{"formula": "CaCu5-type SrCu5 (10-10)", "case": "outermost layer Cu, subsurface 2 Cu and, on the other side, outermost layer SrCu, subsurface Cu", "xc": "DFT (r2SCAN)", "mean surface energy [J/m²]": 1.08, "mean tensile surface stress averaged over directions [N/m]": 1.2}
{"formula": "Y5ScN6", "sg": "C2/m", "case": "interstitial Y", "xc": "hybrid DFT (HSE06)", "remark": "further charges may be stable", "transition level above valence band (+3/+2) [eV]": 1.07, "transition level below conduction band (+3/+2) [eV]": 0.00, "transition level above valence band (+2/+1) [eV]": 1.07, "transition level below conduction band (+2/+1) [eV]": 0.00, "transition level above valence band (+1/0) [eV]": 1.07, "transition level below conduction band (+1/0) [eV]": 0.00}